Formula & Symmetry & Case & Method & Remark & Result \\
\hline
a-HfO2 (6.7 OH/nm²) & - & methoxytrimethylsilane adsorbed, 1.19 nm² supercell & ωB97M-V//r²SCAN+rVV10 & not checked against measurements; one patch of a glass that a learned potential made & molecular adsorption energy, E(surface + molecule) − E(surface) − E(molecule) -1.41 eV \\
gaseous Pd(CO)3 & - & name: tricarbonylpalladium & ωB97X-D3(BJ) & - & Hirshfeld atomic charge of Pd 0.34 e; stockholder (Hirshfeld) charge on each carbon monoxide ligand -0.11 e \\
chlorine incorporated in place of oxygen in an amorphous Ga-Zn-O network (Ga-to-Zn ratio of 1 to 1) & - & charge +1, as a chloride ion, with Cl bonded to Ga at 2.26 Å, Zn at 2.33 Å & r2SCAN & a learned potential made the glass & largest harmonic vibrational wavenumber with only the defect atoms free to move 316 cm-1; net Bader charge of that chlorine atom -0.65 e \\
clean C54-TiSi2(001) & - & reaction hexyne → C6H9* + H* (by C-H scission; hexyne = 3-hexyne), 1.57 nm² supercell & r²SCAN+rVV10 & the slab has a lower form & C–H separation at the saddle point for the bond that breaks 1.76 Å; TS imaginary frequency (lower bound) 797 cm-1; ZPE(TS) − ZPE(separated reactants) -0.15 eV \\
hexagonal SiC (4H, P6₃mc) with 3.0×10²¹ Sb atoms/cm³ occupying 6.25% of the Si positions & - & r2SCAN cell dimensions of the dopant-free crystal, periodic neutral dopants, k site 4-fold coordinated by C, local point group 3m, spin-orbit effects excluded & TASK on r²SCAN geometries & the same calculation in HSE06 missed its lab check; another form is close in energy, and other methods may prefer it & electron optical mass (pristine host, rigid-band model, same carrier concentration) 0.490 mₑ; unscreened plasmon energy of the undoped host at matched electron density in the rigid-band approximation (RBA) 2.92 eV \\
gas-phase dissociative ionization e⁻ + ZnEt2(SMe2) → ZnEt(SMe2)⁺ + C2H5 + 2 e⁻ & - & - & ωB97M-V//ωB97X-D3(BJ) & not checked against measurements & thermodynamic threshold (T = 0 K) 7.84 eV \\
β-Si3N4 & - & O substitutional on N complexed with a C substitutional on N, charge 0, Cs symmetry, atom: the defect's C, with 3 Si as neighbours & r2SCAN & - & highest single-atom vibrational wavenumber with all other atoms frozen 1088 cm-1; ν̃_E (intermediate-stiffness axis, all other atoms fixed) 952 cm-1; Einstein-oscillator wavenumber ν̃_E for one atom vibrating along its axis of smallest force constant in an otherwise rigid lattice 400 cm-1 \\
diamond cubic Si & Fd-3m, cubic & F at an interstitial site complexed with substitutional Zn, charge 0, spin 1/2, about Cs symmetry, nucleus: F with 1 Si at 1.65 Å and 1 Zn at 2.07 Å, part of the defect, 2.89 Å from the atom with the most spin & PBEsol on HSE06 geometries & in a test radical the isotropic part was over 25% off the all-electron value & a_iso(¹⁹F) 32.4 MHz; ¹⁹F dipolar hyperfine coupling T (A∥ = A_iso + 2T) 6.35 MHz \\
polar orthorhombic (Pca21) Hf0.5Zr0.5O2 with Sc on 3.12% of the cation sites and Ta on 3.12% of the cation sites & - & zero stress, single Hf15Zr15ScTaO64 SQS, homogeneous polarization switching via Pbcm, O ions crossing the cation planes & PBEsol & the same calculation in r2SCAN+rVV10 missed its lab check; real films switch at far lower fields & forward intrinsic coercive field (maximum-slope estimate from the switching path) 16.3 MV/cm; homogeneous-switching coercive field from the path's steepest slope, backward 16.3 MV/cm \\
amorphous InGaZnO4 with a low mass density of 5.24 g cm⁻³ & - & Ga atom (bonded to 4 O; 3.06 Å from the defect) at interstitial H (charge -1; as H on metal; nearest metals In at 1.9 Å, In at 2.1 Å, Ga at 3.1 Å, Ga at 3.1 Å and Zn at 3.4 Å) & r2SCAN & not checked against measurements; a learned potential made the glass; usually not the lowest form at this charge; without the cell's charged background, about 0.2 eV higher per unit of positive charge; with the core hole its sign may differ & Ga 1s XPS binding energy shift (initial-state approximation) referenced to the mean of all Ga sites in the defect-free film 0.08 eV; Ga 1s binding energy shift in the initial-state approximation, relative to the same atom without the defect 0.04 eV \\
single Mo atom adsorbed on Hf(0001) & - & - & RPBE & the same calculation in r2SCAN+rVV10 missed its lab check on barriers; functionals disagree on its spin; the slab's magnetism may be an artefact & activation energy for adatom hopping along the easiest direction 0.113 eV \\
amorphous HfF4 & - & reaction Hf* + F* + Ga(NMe2)3(g) → Hf(NMe2)* + GaF(NMe2)2(g) at a top Hf atom (originally bonded to 6 F), 1.39 nm² cell & RPBE//r²SCAN+rVV10 & not checked against measurements; one site of one small amorphous model & ΔE_rxn for the ligand-uptake step 0.28 eV \\
CuAl2 & I4/mcm, tetragonal & interstitial O paired with Ti substituting for Al, θ phase structure, 96-site supercell, 3.68 Å apart, sharing 1 host neighbour, O beside 4 Al & r2SCAN & - & change in relaxation volume upon pair formation 1.3 Å3; maximum displacement d_max of the host atoms 0.58 Å; QTAIM atomic charge q(Ti) 1.09 e; minimum Ti-Al distance 2.66 Å; off-center displacement of Ti 0.61 Å; QTAIM atomic charge q(O) -1.83 e \\
decomposition of adsorbed CCHCH(C)O to adsorbed CCHCHO and adsorbed atomic carbon on the Ir(111) surface & - & - & r²SCAN+rVV10//rev-vdW-DF2 & the same calculation in rev-vdW-DF2 missed its lab check & activation energy from the adsorbed reactant 0.57 eV \\
gas-phase reaction ReCp(CO)2(PEt3) → ReCp(CO)2 + PEt3 & - & - & a collision-limit estimate on r²SCAN-D4//PBE0-D3(BJ) & not checked against measurements & upper limit of log10 k∞ (k∞ in s⁻¹) at 200 °C -13.2; upper limit of log10 k∞ (k∞ in s⁻¹) at 300 °C -7.3; upper limit of log10 k∞ (k∞ in s⁻¹) at 400 °C -3.2 \\
Sr3Hf2O7 (Ruddlesden-Popper) & - & SG Cmc21, stress = 0, ideal RP axes a ≤ b & r²SCAN+rVV10 & - & lattice parameter a 4.079 Å; b lattice parameter 4.079 Å; unit-cell edge length c 20.845 Å; cell volume per formula unit 173.37 Å3 \\
Ru(0001) slab with an ordered (2×2) overlayer of O adatoms in threefold hcp positions (¼ monolayer) & - & N atom (bonded to 2 C and Ta; one of 5 alike) of intact adsorbed Ta(NMe2)5, adsorbate coverage of 0.99 per nm² & r²SCAN ΔSCF on r²SCAN+rVV10 geometries & not checked against measurements; the hole is probably overscreened in this small cell & core-level N 1s binding-energy shift (relative to N bonded to 2 C and Ta in gaseous Ta(NMe2)5, 1.44, 1.45 and 2.03 Å from its heavy neighbours, after adding the adsorbate-free surface's work function) 0.30 eV; final-state (screening) part of the N 1s shift (relative to N bonded to 2 C and Ta in gaseous Ta(NMe2)5, 1.44, 1.45 and 2.03 Å from its heavy neighbours, after adding the adsorbate-free surface's work function) -1.65 eV \\
bare TiN(100) & - & reaction [C2H2N3]* + MoO2Cl2 → Cl* + [C2H2N3]MoO2Cl* at a full inhibitor layer of 1,2,4-triazole (bound by triazole → C2H2N3* + ½ H2; 5.6 per nm²), 1.78 nm² cell & r²SCAN+rVV10 & not checked against measurements; from a constrained structure, not a true saddle & saddle-point energy relative to the isolated reactants 3.49 eV; surface reaction barrier starting from the adsorbed state 4.48 eV \\
Mo3Si & Pm-3n & Mo on Si's site paired with one Si vacancy & r2SCAN & this method missed its lab check on diffusion in compounds & activation energy for migration 4.01 eV; Q (formation plus migration), stoichiometric crystal at 300 °C 8.95 eV; E_m relative to the lowest metastable minimum on the path 3.39 eV \\
NiSi & Pnma & Au migration by the interstitial mechanism, axes b < a < c & r2SCAN & not checked against measurements & E_m along [010] 2.43 eV; barrier to migration parallel to the (100) plane 2.56 eV; E_m (3D) 2.71 eV; highest saddle-point energy along the Au diffusion path relative to bulk Au 4.71 eV \\
CeO2 & Fm-3m & fluorite-type structure, in tension along [110], other stresses relaxed & r2SCAN & past the first instability in r2SCAN & E_strain at tensile strain ε = 30% 317.6 meV/atom; E_strain at tensile strain ε = 32.5% 353.2 meV/atom; E_strain at tensile strain ε = 35% 388.3 meV/atom \\
strontium–tungsten neutral-atom pair in isolation & - & lowest electronic state found, interaction energy divided by the bare nuclear Coulomb repulsion & scalar-relativistic r²SCAN & not checked against measurements & screening function χ at an internuclear separation of 0.35 Å 0.0823; screening function χ at an internuclear separation of 0.4 Å 0.0645; screening function χ at an internuclear separation of 0.45 Å 0.0512; screening function χ at an internuclear separation of 0.5 Å 0.0404; screening function χ at an internuclear separation of 0.6 Å 0.0254; screening function χ at an internuclear separation of 0.7 Å 0.0168 \\
TS2 structure for aqueous-phase Si–Ge scission of Si(GeH3)3-GeH3 (a molecular model of SiGe) by the HF2⁻ anion & - & 3 further explicit waters, etchant at 1 mol/L, associative path; at this point: Si-Ge breaks & B3LYP-D4/C-PCM & - & distance between the central Si and the leaving Ge 3.660 Å; magnitude of the imaginary wavenumber 58 cm-1 \\
W self-diffusion along the Σ3 (110) twist grain boundary in bcc W & - & - & r2SCAN & this method missed its lab check & W vacancy formation energy 3.12 eV; energy of formation of a W self-interstitial 8.97 eV \\